Cl₂ adsorbed on fluorinated rutile TiO₂(110) with 5.2 terminal and 5.2 bridging F per nm², coverage 0.87 per nm², intact by r2SCAN+rVV10 (remark: the surface is metastable, as it has a lower form) → surface deformation energy 0.00 eV, adsorbate distortion energy 0.00 eV, interaction energy between the deformed adsorbate and the deformed surface -0.27 eV, nonlocal dispersion contribution to the adsorption energy -0.17 eV, change in zero-point energy upon adsorption 0.01 eV, highest harmonic wavenumber of the adsorbate 550 cm^-1
Mo(CO)6 adsorbed on GaN(0001), with OH on three in four of the top Ga atoms and H2O on the rest, coverage 0.95 per nm², intact by r2SCAN+rVV10 (remark: the slab has an unscreened polarization field; the surface is metastable, as it has a lower form) → surface deformation energy 0.01 eV, adsorbate distortion energy 0.01 eV, interaction energy between the deformed adsorbate and the deformed surface -0.45 eV, nonlocal dispersion contribution to the adsorption energy -0.33 eV
Ru(acac)3 adsorbed on amorphous HfO2 with 6.7 OH per nm², coverage 0.42 per nm², intact by r2SCAN+rVV10 (remark: partly dissociated, with a bond stretched by over 18%; one small patch, and a learned potential made the glass) → surface deformation energy 1.03 eV, adsorbate distortion energy 2.24 eV, interaction energy between the deformed adsorbate and the deformed surface -4.99 eV, nonlocal dispersion contribution to the adsorption energy -1.29 eV
CHF₃/GaAs(110), clean surface, coverage 0.74 per nm², intact by r2SCAN+rVV10 → surface deformation energy 0.01 eV, adsorbate distortion energy 0.01 eV, interaction energy between the deformed adsorbate and the deformed surface -0.32 eV, nonlocal dispersion contribution to the adsorption energy -0.15 eV, change in zero-point energy upon adsorption 0.01 eV, highest harmonic wavenumber of the adsorbate 3121 cm^-1